At the DFT-r2SCAN level, interstitial K in 4H-SiC [P63mc] shows a shortest K–C separation, defect charge +1 of 2.19 angstrom.